Computed values

formula & space group & functional & remark & E_f [eV/atom] \\
\hline
W₃Mo & Pm-3n & MS2 & doubtful: it includes the strain energy of another functional's geometry & 0.12 \\
Cd2Fe3Si & R-3m & DFT (r2SCAN) & - & 0.09 \\
BaCaBiH & P-6m2 & DFT (LDA) & - & -0.85 \\
Ti₂Bi₅O₁₂ & C2/m & BEEF-vdW & - & -1.82 \\
Sc₂Al₃AgSe₈ & Imm2 & r2SCAN+D3(BJ)-ATM & - & -1.21 \\
VPd & P4/mmm & DFT (r2SCAN) & - & -0.19 \\
Ti₃C & Immm & RPA@r2SCAN & - & -0.45 \\
AlSc₂Hf & P4/mmm & DFT-PBEsol & - & -0.23 \\
MgHN & Ama2 & hybrid DFT (HSE06) & doubtful: it includes the strain energy of another functional's geometry & -0.67 \\
AlTe (aluminum monotelluride) & I4/mcm & PET-OMat-S (machine-learned potential) & - & -0.16 \\
BaS3 & Aea2 & hybrid DFT (HSE06) & - & -1.19 \\
DyZr₂N₃ & P-3m1 & DFT-PBEsol & - & -1.93 \\